First-principles data

According to r²SCAN+rVV10 shifted to the HSE06 gap, KSc5Se8 [C2/m] has a long-wavelength index of refraction of 2.66, an electronic contribution to the dielectric constant of 7.06, a n at 589 nm of 3.02, a Δn(λ → ∞) of 0.123, a birefringence (λ = 589 nm) of 0.216 and a direct absorption onset at α = 1 μm⁻¹ of 2.29 eV.
According to r²SCAN+rVV10 shifted to the HSE06 gap, C19H17ClO2 [P-1] has a long-wavelength index of refraction of 1.76, an electronic contribution to the dielectric constant of 3.08, a n at 589 nm of 1.80, a Δn(λ → ∞) of 0.215, a birefringence (λ = 589 nm) of 0.251 and an Abbe number of 24.
At the r²SCAN shifted to the HSE06 gap level, monoclinic RuS3O9 [Cc] shows a long-wavelength index of refraction of 1.95, an electronic contribution to the dielectric constant of 3.80, a n at 589 nm of 2.07, a Δn(λ → ∞) of 0.350, a birefringence (λ = 589 nm) of 0.507 and an Abbe number of 7.5.
At the r²SCAN+rVV10 shifted to the HSE06 gap level, CaSb4O4(SO4)2(OH)2·2H2O [C2/c] shows a long-wavelength index of refraction of 1.87, an electronic contribution to the dielectric constant of 3.50, a n at 589 nm of 1.91, a Δn(λ → ∞) of 0.077, a birefringence (λ = 589 nm) of 0.087 and an Abbe number of 32.
At the r²SCAN shifted to the HSE06 gap level, orthorhombic Ba3ThF10 [Cmcm] shows a long-wavelength index of refraction of 1.54, an electronic contribution to the dielectric constant of 2.38, a n at 589 nm of 1.55, a Δn(λ → ∞) of 0.014, a birefringence (λ = 589 nm) of 0.014 and an Abbe number of 90.
According to r²SCAN+rVV10 shifted to the HSE06 gap, monoclinic zirconium tungstate [C2/m] has a long-wavelength index of refraction of 2.04, an electronic contribution to the dielectric constant of 4.18, a n at 589 nm of 2.10, a Δn(λ → ∞) of 0.091, a birefringence (λ = 589 nm) of 0.098 and an Abbe number of 28.
At the r²SCAN+rVV10 shifted to the HSE06 gap level, Rb2LiBaCl5 [Cmc21] shows a long-wavelength index of refraction of 1.68, an electronic contribution to the dielectric constant of 2.82, a n at 589 nm of 1.70, a Δn(λ → ∞) of 0.008, a birefringence (λ = 589 nm) of 0.009 and an Abbe number of 48.
According to r²SCAN+rVV10 shifted to the HSE06 gap, tetragonal CsRbEu2Bi2 [P4mm] has a long-wavelength index of refraction of 2.57, an electronic contribution to the dielectric constant of 6.59, a n at 589 nm of 2.61, a Δn(λ → ∞) of 0.123, a birefringence (λ = 589 nm) of 0.026 and a direct absorption onset at α = 1 μm⁻¹ of 1.38 eV.
According to r²SCAN+rVV10 shifted to the HSE06 gap, monoclinic CuC4ONH7Cl [C2/m] has a long-wavelength index of refraction of 1.72, an electronic contribution to the dielectric constant of 2.96, a n at 589 nm of 1.76, a Δn(λ → ∞) of 0.209, a birefringence (λ = 589 nm) of 0.239 and an Abbe number of 28.
At the r²SCAN+rVV10 shifted to the HSE06 gap level, Ag2SeBr8 [P-1] shows a long-wavelength index of refraction of 2.69, an electronic contribution to the dielectric constant of 7.24, a n at 589 nm of 3.69, a Δn(λ → ∞) of 0.722, a birefringence (λ = 589 nm) of 2.221 and a direct absorption onset at α = 1 μm⁻¹ of 1.93 eV.
According to r²SCAN shifted to the HSE06 gap, cubic PuSb4O12 [Im-3] has a long-wavelength index of refraction of 2.00, an electronic contribution to the dielectric constant of 4.00, a n at 589 nm of 2.05, an Abbe number of 25, a direct absorption onset at α = 1 μm⁻¹ of 3.78 eV and a calculated absorption onset relative to the band gap of 0.37 eV.
According to r²SCAN shifted to the HSE06 gap, orthorhombic Li5BSe4 [Pmmn] has a long-wavelength index of refraction of 2.12, an electronic contribution to the dielectric constant of 4.50, a n at 589 nm of 2.21, a Δn(λ → ∞) of 0.068, a birefringence (λ = 589 nm) of 0.084 and an Abbe number of 19.